Computed values

Compound	Case	Method	Remark	Result
underdense amorphous InGaZnO4 of density 5.24 g/cm³	O atom (neighbours In at 2.12 Å (which has 4 O), In at 2.15 Å (5 O), Zn at 2.15 Å (4 O); 2.22 Å from the defect) at an O vacancy (charge +2; the missing O was bonded to 1 In, 1 Ga and 1 Zn; nearest metals In at 1.8 Å, Zn at 2.1 Å, Ga at 2.5 Å, Zn at 2.8 Å and Zn at 3.1 Å), smeared by 1 eV, energy axis anchored to the peak position measured for ZnO	LAK with a full core hole on r2SCAN geometries	not checked against measurements; a learned potential made the glass; includes a lasting rearrangement of the glass	O K-edge σ_abs at peak 1 of 4 1.02 Mb; O K-edge absorption cross section at the 2nd of 4 peaks 0.90 Mb; peak absorption cross section σ_peak at the oxygen K edge (3rd peak out of 4) 0.79 Mb; O K-edge absorption cross section at the 4th of 4 peaks 0.48 Mb
amorphous indium gallium oxide with an atomic In:Ga ratio of 1:2	O atom (neighbours Ga at 1.85 Å (which has 4 O), Ga at 1.90 Å (3 O), Ga at 1.93 Å (4 O); 2.2 Å from the defect) at an O vacancy (charge 0; the missing O was bonded to 4 Ga; nearest metals Ga at 1.8 Å, Ga at 2.1 Å, Ga at 2.3 Å, Ga at 2.3 Å and Ga at 3.2 Å), smeared by 1 eV, energy axis anchored to the peak position measured for ZnO	r2SCAN with a full core hole	not checked against measurements; a learned potential made the glass	O K-edge σ_abs at peak 1 of 2 1.24 Mb; O K-edge absorption cross section at the 2nd of 2 peaks 0.61 Mb
amorphous In-Ga-Zn oxide (In:Ga:Zn = 2:2:1)	O atom (neighbours Ga at 1.84 Å (which has 4 O), In at 2.11 Å (5 O), In at 2.22 Å (5 O)), defect-free, quenched sample 6, 1 eV broadening, energy scale calibrated to ZnO's measured peak	r2SCAN with a full core hole	not checked against measurements; a learned potential made the glass	O K-edge σ_abs at peak 1 of 3 1.16 Mb; O K-edge absorption cross section at the 2nd of 3 peaks 0.92 Mb; peak absorption cross section σ_peak at the oxygen K edge (3rd peak out of 3) 0.40 Mb
amorphous Ga-Zn oxide (Ga:Zn = 1:1)	O atom (neighbours Ga at 1.79 Å (which has 4 O), Zn at 1.94 Å (5 O), Zn at 1.95 Å (4 O)), defect-free, quenched sample 2, 1 eV broadening, energy scale calibrated to ZnO's measured peak	r2SCAN with half a core hole	not checked against measurements; a learned potential made the glass	O K-edge σ_abs at peak 1 of 3 1.12 Mb; O K-edge absorption cross section at the 2nd of 3 peaks 1.09 Mb; peak absorption cross section σ_peak at the oxygen K edge (3rd peak out of 3) 0.49 Mb
amorphous In-Ga-Zn oxide (In:Ga:Zn = 1:3:6)	mean spectrum of 8 random O atoms, defect-free, quenched sample 7, 1 eV broadening, energy scale calibrated to ZnO's measured peak	r2SCAN with half a core hole	not checked against measurements; a learned potential made the glass	O K-edge XAS cross section at the maximum of the sole peak 1.11 Mb
amorphous Ga-Zn oxide (Ga:Zn = 2:1)	O atom (neighbours Ga at 1.82 Å (which has 4 O), Ga at 1.89 Å (5 O), Ga at 2.00 Å (5 O)), defect-free, quenched sample 8, 1 eV broadening, energy scale calibrated to ZnO's measured peak	LAK with a full core hole on r2SCAN geometries	not checked against measurements; a learned potential made the glass	O K-edge σ_abs at peak 1 of 3 0.95 Mb; O K-edge absorption cross section at the 2nd of 3 peaks 0.67 Mb; peak absorption cross section σ_peak at the oxygen K edge (3rd peak out of 3) 0.83 Mb
amorphous In-Ga-Zn oxide (In:Ga:Zn = 3:1:2)	O atom (neighbours Zn at 1.95 Å (which has 4 O), Zn at 2.07 Å (4 O), In at 2.18 Å (5 O), In at 2.22 Å (5 O)), defect-free, quenched sample 6, 1 eV broadening, energy scale calibrated to ZnO's measured peak	r2SCAN with a full core hole	not checked against measurements; a learned potential made the glass	O K-edge σ_abs at peak 1 of 3 0.91 Mb; O K-edge absorption cross section at the 2nd of 3 peaks 0.76 Mb; peak absorption cross section σ_peak at the oxygen K edge (3rd peak out of 3) 0.41 Mb
non-crystalline In2O3	O atom (neighbours In at 2.11 Å (which has 6 O), In at 2.13 Å (6 O), In at 2.20 Å (5 O), In at 2.35 Å (6 O); 2.3 Å from the defect) at an O vacancy (charge +2; the missing O was bonded to 4 In; nearest metals In at 2.1 Å, In at 2.3 Å, In at 2.6 Å, In at 2.7 Å and In at 3.3 Å), smeared by 1 eV, energy axis anchored to the peak position measured for ZnO	r2SCAN with half a core hole	not checked against measurements; a learned potential made the glass	O K-edge σ_abs at peak 1 of 4 1.26 Mb; O K-edge absorption cross section at the 2nd of 4 peaks 0.73 Mb; peak absorption cross section σ_peak at the oxygen K edge (3rd peak out of 4) 0.85 Mb; O K-edge absorption cross section at the 4th of 4 peaks 0.54 Mb
amorphous In-Ga oxide (In:Ga = 1:5)	O atom (neighbours Ga at 1.77 Å (which has 4 O), Ga at 1.82 Å (3 O); 2.96 Å from the defect) at an O vacancy (charge 0; the missing O was bonded to 3 Ga; nearest metals Ga at 1.5 Å, Ga at 1.5 Å, Ga at 3.4 Å, Ga at 3.7 Å and Ga at 3.7 Å), 1 eV broadening, energy scale calibrated to ZnO's measured peak	r2SCAN with half a core hole	not checked against measurements; a learned potential made the glass; includes a lasting rearrangement of the glass	O K-edge σ_abs at peak 1 of 5 0.80 Mb; O K-edge absorption cross section at the 2nd of 5 peaks 0.78 Mb; peak absorption cross section σ_peak at the oxygen K edge (3rd peak out of 5) 0.86 Mb; O K-edge absorption cross section at the 4th of 5 peaks 0.70 Mb; O K-edge absorption cross section at the 5th of 5 peaks 0.57 Mb
amorphous Ga-Zn oxide (Ga:Zn = 5:1)	O atom (neighbours Ga at 1.81 Å (which has 4 O), Ga at 1.93 Å (5 O), Zn at 1.97 Å (4 O); 2.85 Å from the defect) at an O vacancy (charge +2; the missing O was bonded to 2 Ga and 1 Zn; nearest metals Ga at 1.6 Å, Ga at 2.4 Å, Zn at 2.8 Å, Ga at 3.4 Å and Ga at 3.6 Å), 1 eV broadening, energy scale calibrated to ZnO's measured peak	r2SCAN with half a core hole	not checked against measurements; a learned potential made the glass	O K-edge σ_abs at peak 1 of 3 1.39 Mb; O K-edge absorption cross section at the 2nd of 3 peaks 0.69 Mb; peak absorption cross section σ_peak at the oxygen K edge (3rd peak out of 3) 0.63 Mb
amorphous indium gallium oxide with an atomic In:Ga ratio of 2:1	O atom (neighbours Ga at 1.82 Å (which has 4 O), In at 2.04 Å (5 O), In at 2.19 Å (6 O)), quenched, defect-free, sample ID 4, 1 eV broadening applied, energy calibrant: measured ZnO peak	r2SCAN with a full core hole	not checked against measurements; a learned potential made the glass	O K-edge σ_abs at peak 1 of 4 1.08 Mb; O K-edge absorption cross section at the 2nd of 4 peaks 0.86 Mb; peak absorption cross section σ_peak at the oxygen K edge (3rd peak out of 4) 0.77 Mb; O K-edge absorption cross section at the 4th of 4 peaks 0.33 Mb
amorphous In-Ga-Zn oxide (In:Ga:Zn = 4:1:1)	mean spectrum of 8 random O atoms, defect-free, quenched sample 5, 1 eV broadening, energy scale calibrated to ZnO's measured peak	r2SCAN with half a core hole	not checked against measurements; a learned potential made the glass	O K-edge σ_abs at peak 1 of 2 0.98 Mb; O K-edge absorption cross section at the 2nd of 2 peaks 1.00 Mb
a-In–Ga–Zn–O with cation ratio In:Ga:Zn = 2:3:1	O atom (neighbours Ga at 1.83 Å (which has 4 O), Zn at 1.92 Å (4 O), In at 2.09 Å (6 O)), quenched, defect-free, sample ID 7, 1 eV broadening applied, energy calibrant: measured ZnO peak	r2SCAN with a full core hole	not checked against measurements; a learned potential made the glass	O K-edge σ_abs at peak 1 of 2 0.91 Mb; O K-edge absorption cross section at the 2nd of 2 peaks 0.94 Mb
non-crystalline Ga2O3	O atom (neighbours Ga at 1.87 Å (which has 4 O), Ga at 1.91 Å (4 O), Ga at 1.92 Å (3 O); 3.22 Å from the defect) at an O vacancy (charge 0; the missing O was bonded to 3 Ga; nearest metals Ga at 1.4 Å, Ga at 1.7 Å, Ga at 2.5 Å, Ga at 3.3 Å and Ga at 3.4 Å), smeared by 1 eV, energy axis anchored to the peak position measured for ZnO	r2SCAN with half a core hole	not checked against measurements; a learned potential made the glass	O K-edge σ_abs at peak 1 of 3 0.81 Mb; O K-edge absorption cross section at the 2nd of 3 peaks 1.48 Mb; peak absorption cross section σ_peak at the oxygen K edge (3rd peak out of 3) 0.44 Mb
amorphous In-Ga-Zn oxide (In:Ga:Zn = 1:1:2)	O atom (of a hydroxyl; neighbours Zn at 2.03 Å (which has 4 O), Zn at 2.11 Å (5 O), In at 2.18 Å (6 O); H at 0.983 Å; 0.98 Å from the defect) at interstitial H (charge +1; as a hydroxyl; nearest metals In at 2.5 Å, Zn at 2.5 Å, Zn at 2.5 Å, Ga at 2.9 Å and In at 3.2 Å), 1 eV broadening, energy scale calibrated to ZnO's measured peak	LAK with a full core hole on r2SCAN geometries	not checked against measurements; a learned potential made the glass	O K-edge XAS cross section at the maximum of the sole peak 1.50 Mb
a-In–Ga–Zn–O with cation ratio In:Ga:Zn = 3:2:1	O atom (neighbours Ga at 1.81 Å (which has 4 O), Zn at 1.94 Å (3 O), In at 2.09 Å (5 O); 2.86 Å from the defect) at an O vacancy (charge 0; the missing O was bonded to 1 Ga and 3 Zn; nearest metals Zn at 1.6 Å, Ga at 1.7 Å, Zn at 2.3 Å, Zn at 2.5 Å and In at 3.2 Å), smeared by 1 eV, energy axis anchored to the peak position measured for ZnO	r2SCAN with a full core hole	not checked against measurements; a learned potential made the glass	O K-edge σ_abs at peak 1 of 3 1.06 Mb; O K-edge absorption cross section at the 2nd of 3 peaks 0.87 Mb; peak absorption cross section σ_peak at the oxygen K edge (3rd peak out of 3) 0.44 Mb